Computed values

4H-silicon carbide (P6₃mc, No. 186), V(C)–F(C) pair, C_k–C_k site pair, M(q = +2) = 1 μ_B, M(q = +1) = 0 μ_B, with the q = +1 state metastable by DD-r2SCAN (remark: such values missed their lab check) -> structural relaxation energy of the q = +2 state from the atomic positions of the q = +1 state 0.50 eV, dimensionless Huang–Rhys coupling constant S for the defect relaxing in charge state +2 from its charge +1 geometry 9.6, ħΩ (charge +2, +2/+1 configuration coordinate) 46 meV, structural relaxation energy of the q = +1 state from the atomic positions of the q = +2 state 0.55 eV, dimensionless Huang–Rhys coupling constant S for the defect relaxing in charge state +1 from its charge +2 geometry 9.7, ħΩ (charge +1, +2/+1 configuration coordinate) 52 meV
diamond cubic Si (Fd-3m), Al on Si's site next to interstitial C, net spin 0 μB at charge +1 and 1 μB at charge 0, in a metastable form at charge 0 by HISS (remark: it has rearranged away from the named sites; the same atoms are lower as another defect; such values missed their lab check) -> structural relaxation energy of the q = +1 state from the atomic positions of the q = 0 state 0.06 eV, dimensionless Huang–Rhys coupling constant S for the defect relaxing in charge state +1 from its charge 0 geometry 2.2, ħΩ (charge +1, +1/0 configuration coordinate) 26 meV, structural relaxation energy of the q = 0 state from the atomic positions of the q = +1 state 0.06 eV, dimensionless Huang–Rhys coupling constant S for the defect relaxing in charge state 0 from its charge +1 geometry 2.3, ħΩ (charge 0, +1/0 configuration coordinate) 28 meV
α-Al2O3 (R-3c), As on Al's site, net spin 0 μB at charge -2 and 1 μB at charge -3 by DD-r2SCAN (remark: one charge is never the lowest (negative U); such values missed their lab check) -> structural relaxation energy of the q = -2 state from the atomic positions of the q = -3 state 2.16 eV, dimensionless Huang–Rhys coupling constant S for the defect relaxing in charge state -2 from its charge -3 geometry 49, ħΩ (charge -2, -2/-3 configuration coordinate) 39 meV, structural relaxation energy of the q = -3 state from the atomic positions of the q = -2 state 2.27 eV, dimensionless Huang–Rhys coupling constant S for the defect relaxing in charge state -3 from its charge -2 geometry 54, ħΩ (charge -3, -2/-3 configuration coordinate) 37 meV
baddeleyite (zirconium dioxide), point defect C(O), 4-fold Zr-coordinated O site, mean distance 2.21 Å, total magnetic moment 0 μB for q = 0 and 1 μB for q = -1, metastable configuration for q = 0 by DD-r2SCAN (remark: one charge is never the lowest (negative U); a lower electronic state was found; such values missed their lab check) -> structural relaxation energy of the q = 0 state from the atomic positions of the q = -1 state 1.60 eV
gallium(III) nitride, Beᵢ–Li(Ga) pair, spin-polarized, total moment 1 μB at charge state +1 and 0 μB at charge state 0 by HISS (remark: it has rearranged away from the named sites; the same atoms are lower as another defect; such values missed their lab check) -> structural relaxation energy of the q = +1 state from the atomic positions of the q = 0 state 0.76 eV, dimensionless Huang–Rhys coupling constant S for the defect relaxing in charge state +1 from its charge 0 geometry 19, ħΩ (charge +1, +1/0 configuration coordinate) 35 meV, structural relaxation energy of the q = 0 state from the atomic positions of the q = +1 state 0.83 eV, dimensionless Huang–Rhys coupling constant S for the defect relaxing in charge state 0 from its charge +1 geometry 20, ħΩ (charge 0, +1/0 configuration coordinate) 38 meV
IGZO (P2/m, No. 10), Oᵢ–Al(Ga) pair, cation-ordered cell, M = 1 μB at charge +1, M = 0 μB at charge 0 by HSE06 (remark: from an extrapolated curve; such values missed their lab check) -> structural relaxation energy of the q = +1 state from the atomic positions of the q = 0 state 1.19 eV, dimensionless Huang–Rhys coupling constant S for the defect relaxing in charge state +1 from its charge 0 geometry 34
aluminum nitride, point defect Re(Al), spin-polarized, total moment 1 μB at charge state +3 and 2 μB at charge state +2 by r²SCAN (remark: such values missed their lab check) -> structural relaxation energy of the q = +3 state from the atomic positions of the q = +2 state 0.66 eV, dimensionless Huang–Rhys coupling constant S for the defect relaxing in charge state +3 from its charge +2 geometry 9.4, ħΩ (charge +3, +3/+2 configuration coordinate) 60 meV, structural relaxation energy of the q = +2 state from the atomic positions of the q = +3 state 0.70 eV, dimensionless Huang–Rhys coupling constant S for the defect relaxing in charge state +2 from its charge +3 geometry 9.9, ħΩ (charge +2, +3/+2 configuration coordinate) 61 meV
C-type yttria, point defect Sn(Y), Y site, CN = 6 (O), d_avg = 2.28 Å, M = 0 μB (q = +1), 1 μB (q = 0) by r²SCAN (remark: one charge is never the lowest (negative U); such values missed their lab check) -> structural relaxation energy of the q = +1 state from the atomic positions of the q = 0 state 1.41 eV, dimensionless Huang–Rhys coupling constant S for the defect relaxing in charge state +1 from its charge 0 geometry 24, ħΩ (charge +1, +1/0 configuration coordinate) 55 meV, ħΩ (charge 0, +1/0 configuration coordinate) 41 meV
baddeleyite-type hafnia, Si(Hf)–Nb(Hf) pair, spin-polarized, total moment 1 μB at charge state +2 and 0 μB at charge state +1 by DD-r2SCAN (remark: the same atoms are lower as another defect; from an extrapolated curve; such values missed their lab check) -> structural relaxation energy of the q = +2 state from the atomic positions of the q = +1 state 1.25 eV, dimensionless Huang–Rhys coupling constant S for the defect relaxing in charge state +2 from its charge +1 geometry 37
α-quartz silicon dioxide (P3₂21, No. 154), Hᵢ–Al(Si) pair, spin-polarized, total moment 1 μB at charge state +1 and 0 μB at charge state 0 by HSE06 (remark: from an extrapolated curve; such values missed their lab check) -> structural relaxation energy of the q = +1 state from the atomic positions of the q = 0 state 0.89 eV, dimensionless Huang–Rhys coupling constant S for the defect relaxing in charge state +1 from its charge 0 geometry 22